{"formula": "diamond-cubic germanium", "sg": "Fd-3m", "case": "substitutional niobium, at the measured lattice, charge -1, spin 1, about Td symmetry, nucleus: Nb with 4 Ge at 2.53 Å, part of the defect and with the most spin", "xc": "DD-PBE0 on HSE06 geometries", "remark": "transition-metal guests' couplings missed their lab check; much of the isotropic part may be the PAW potential's error; the PAW potential put a test molecule's isotropic part far off; the orbital term is left out, and may be large", "A_iso(⁹³Nb) [MHz]": -11.9}
{"formula": "rutile SnO2", "sg": "P42/mnm", "case": "Nb on Sn's site next to Zn on Sn's site, charge +1, spin 1, about C1 symmetry, nucleus: Nb with 6 O at 1.83 to 2.10 Å, part of the defect, 4.89 Å from the atom with the most spin", "xc": "DFT-HSE06", "remark": "transition-metal guests' couplings missed their lab check", "A_iso(⁹³Nb) [MHz]": -0.05, "axial part (A∥ − A_iso)/2 of the niobium-93 hyperfine tensor [MHz]": 0.12}